DFT results

When Nb5Ge3 [I4/mcm] is calculated with DFT (r2SCAN), the bulk modulus is 190 GPa.

When B2 Co1 Fe5 [Pmmn] is calculated with DFT (r2SCAN), the bulk modulus is 211 GPa.